crystal & system & method & remark & molecular adsorption energy (negative if bound) [eV] \\
\hline
amorphous SiO₂ surface bearing 4.1 OH groups per nm² & tricarbonyl(1,3-cyclohexadiene)ruthenium adsorbed on a full inhibitor layer of trimethoxy(propyl)silane (bound by Si(nPr)(OMe)3 + H* → SiC5H13O2* + CH4O; 2.8 per nm²), 1.45 nm² cell & HSE06-D3(BJ)//r2SCAN+rVV10 & not checked against measurements; one patch of a glass that a learned potential made; the slab has a lower form & -0.60 \\